First-principles data

## LaPt<sub>2</sub>Zn<sub>2</sub> (P4/mmm)
MACE-MPA-0 (machine-learned potential) results
elastic stiffness constant C<sub>44</sub>: 30.48 GPa
isotropic Poisson ratio (VRH): 0.362
longitudinal sound speed in the polycrystalline material: 3.512 km/s
transverse elastic wave velocity in the polycrystal: 1.634 km/s
θ<sub>D</sub>^el: 202.1 K

## PbTe<sub>2</sub> (I4/mcm), [110]–[001] shear strain: +6.75%
SevenNet-0 (machine-learned potential) results
E<sub>strain</sub>: 7.441 meV per atom
shear stress τ: 1.026 GPa

## AgHg<sub>2</sub>BSe<sub>4</sub> (I-4), (001)-plane biaxial strain: +1.6%
HSE06 hybrid DFT results
calculated smallest direct gap: 0.589 eV
E<sub>strain</sub>: 2.442 meV per atom
⟨σ<sub>∥</sub>⟩ (tension positive): 1.007 GPa

## Cd<sub>4</sub>STe<sub>3</sub> (P3m1)
DFT (PBEsol) results
lowest q = 0 optical phonon frequency ν<sub>opt</sub> (minus sign if imaginary): 23.08 cm⁻¹
mean phonon thermal conductivity κ<sub>ph</sub> at a temperature of 300 K: 3.046 W m⁻¹ K⁻¹
phonon thermal conductivity perpendicular to the c-axis at 300 K: 3.153 W m⁻¹ K⁻¹
lattice thermal conductivity in the c direction at 300 K: 2.833 W m⁻¹ K⁻¹
isotopically pure lattice thermal conductivity κ<sub>pure</sub> at 300 K, averaged over x, y and z: 3.079 W m⁻¹ K⁻¹

## NaO<sub>2</sub>F<sub>2</sub> (C2/m)
AM05 results
average volume per atom: 14.2 Å³ per atom

## TaRu3Al2 (P4/mmm)
r2SCAN meta-GGA results
lowest q = 0 optical phonon frequency ν<sub>opt</sub> (minus sign if imaginary): 95.31 cm⁻¹

## RuCu<sub>8</sub> (I4/mmm)
r2SCAN meta-GGA results
average volume per atom: 11.8 Å³ per atom

## AlNb<sub>2</sub>Ru<sub>3</sub> (P4/mmm)
DFT (PBEsol) results
average volume per atom: 14.7 Å³ per atom